Calculations on a surface Zr atom (bonded to 6 O, and to N of the adsorbate; 1.2 Å below the adsorbate-free surface's top heavy atom) beside the adsorbed product of the step O-Zr(C5H5)(NMe2)2* → O-Zr(C5H5)(NMeCH2)* + HNMe2 (earlier: ZrCp(NMe2)3 binds at O-H and loses NMe2 as HNMe2) on hydroxylated ($\bar{1}$11) surface of monoclinic ZrO$_2$ with 4.5 bridging OH groups per nm² (coverage 0.75 × 10¹⁴ cm⁻²) with HSE06 ΔSCF on r2SCAN+rVV10 geometries (remark: its lab check passed, but had no case like this; its calibration, in a metal, may not carry over; the product may have lower forms; less sure, as electrons probably drifted into a level that the hole pulls down; less sure for a transition metal in a compound) yield a Zr 3d5/2 core-level binding energy (CLBE, from the surface's pre-adsorption vacuum level, aligned to one measured peak) of 186.19 eV.